Simulation summary

Task: estimate the r2SCAN+rVV10 result for C11H9ClO4 [P2_1].
Answer: electron density of states mass 8.9 m_e, effective density of conduction states at 300 K 6.7e+20 per cm³, distance to the next conduction band 0.00 eV, hole mass 6.8 m_e, hole density of states mass 6.5 m_e and effective density of valence states at 300 K 4.2e+20 per cm³

Task: estimate the r2SCAN+U result for Zn2Ni3O8 [C2/m].
Answer: electron density of states mass 2.9 m_e, effective density of conduction states at 300 K 1.3e+20 per cm³, distance to the next conduction band 0.14 eV, hole mass 3.0 m_e, hole density of states mass 5.9 m_e and effective density of valence states at 300 K 3.6e+20 per cm³

Q: What does DFT (r2SCAN) give for TlHg3F7 [C2/m]?
A: The electron density of states mass is 3.1 m_e, the effective density of conduction states at 300 K is 1.4e+20 per cm³, the distance to the next conduction band is 1.57 eV, the hole mass is 2.8 m_e, the hole density of states mass is 3.0 m_e and the effective density of valence states at 300 K is 1.3e+20 per cm³.

Q: What does r2SCAN+rVV10 give for C4H7NO2S [P2_12_12_1]?
A: The electron density of states mass is 5.3 m_e, the effective density of conduction states at 300 K is 3.1e+20 per cm³, the distance to the next conduction band is 0.00 eV, the hole mass is 5.7 m_e, the hole density of states mass is 9.5 m_e and the effective density of valence states at 300 K is 7.3e+20 per cm³.

Task: estimate the DFT (r2SCAN) result for Sr2AlPaO6 [P2_1/c].
Answer: electron density of states mass 38 m_e, effective density of conduction states at 300 K 6e+21 per cm³, distance to the next conduction band 0.00 eV, hole mass 10 m_e, hole density of states mass 21 m_e and effective density of valence states at 300 K 2.4e+21 per cm³

Task: estimate the DFT (r2SCAN) result for Rb5PuO6 [C2/m].
Answer: electron density of states mass 16 m_e, effective density of conduction states at 300 K 1.6e+21 per cm³, distance to the next conduction band of its spin 0.00 eV, distance to the conduction bottom of the other spin 0.17 eV, hole mass 5.0 m_e and hole density of states mass 6.9 m_e

Q: What does DFT (r2SCAN) give for GaCr5S8 [Cm]?
A: The electron density of states mass is 4.5 m_e, the effective density of conduction states at 300 K is 2.4e+20 per cm³, the distance to the next conduction band of its spin is 0.07 eV, the distance to the conduction bottom of the other spin is 0.01 eV, the hole mass is 2.4 m_e and the hole density of states mass is 2.4 m_e.

Task: estimate the DFT (r2SCAN) result for MgPd3O6 [Cmmm].
Answer: electron density of states mass 2.8 m_e, effective density of conduction states at 300 K 1.2e+20 per cm³, distance to the next conduction band 0.04 eV, hole mass 1.5 m_e, hole density of states mass 4.5 m_e and effective density of valence states at 300 K 2.4e+20 per cm³

Q: What does r2SCAN+rVV10 give for NaScPo2 [R-3m]?
A: The electron density of states mass is 2.1 m_e, the effective density of conduction states at 300 K is 7.6e+19 per cm³, the distance to the next conduction band is 0.96 eV, the hole mass is 0.34 m_e, the hole density of states mass is 0.80 m_e and the effective density of valence states at 300 K is 1.8e+19 per cm³.

Q: What does r2SCAN+rVV10 give for Sr4GeP4 [P4_2/nmc]?
A: The electron density of states mass is 0.91 m_e, the effective density of conduction states at 300 K is 2.2e+19 per cm³, the distance to the next conduction band is 0.49 eV, the hole mass is 1.1 m_e, the hole density of states mass is 2.3 m_e and the effective density of valence states at 300 K is 8.5e+19 per cm³.

Q: What does DFT (r2SCAN) give for CaIn2O4 [Fd-3m]?
A: The electron density of states mass is 0.32 m_e, the effective density of conduction states at 300 K is 4.5e+18 per cm³, the distance to the next conduction band is 3.43 eV, the hole mass is 3.3 m_e, the hole density of states mass is 9.4 m_e and the effective density of valence states at 300 K is 7.3e+20 per cm³.

Task: estimate the r2SCAN+rVV10 result for Tl2Mg(CO3)2 [R-3].
Answer: electron density of states mass 3.2 m_e, effective density of conduction states at 300 K 1.4e+20 per cm³, distance to the next conduction band 1.49 eV, hole mass 3.7 m_e, hole density of states mass 4.9 m_e and effective density of valence states at 300 K 2.7e+20 per cm³

Task: estimate the r2SCAN+rVV10 result for C8H10Cl2O4Pb2 [P2_1/c].
Answer: electron density of states mass 2.9 m_e, effective density of conduction states at 300 K 1.2e+20 per cm³, distance to the next conduction band 0.06 eV, hole mass 2.3 m_e, hole density of states mass 2.3 m_e and effective density of valence states at 300 K 9e+19 per cm³

Task: estimate the DFT (r2SCAN) result for Eu(SCN)2 [C2/c].
Answer: electron density of states mass 4.9 m_e, effective density of conduction states at 300 K 2.7e+20 per cm³, distance to the next conduction band of its spin 0.02 eV, distance to the conduction bottom of the other spin 0.25 eV, hole density of states mass 18 m_e and effective density of valence states at 300 K 1.9e+21 per cm³

Task: estimate the DFT (r2SCAN) result for AuAl5S8 [F-43m].
Answer: electron density of states mass 0.27 m_e, effective density of conduction states at 300 K 3.4e+18 per cm³, distance to the next conduction band 0.25 eV, hole mass 1.2 m_e, hole density of states mass 6.9 m_e and effective density of valence states at 300 K 4.5e+20 per cm³

Q: What does DFT (r2SCAN) give for andalusite-type Al2GeO5?
A: The electron density of states mass is 0.42 m_e, the effective density of conduction states at 300 K is 6.9e+18 per cm³, the distance to the next conduction band is 2.02 eV, the hole mass is 3.2 m_e, the hole density of states mass is 3.8 m_e and the effective density of valence states at 300 K is 1.9e+20 per cm³.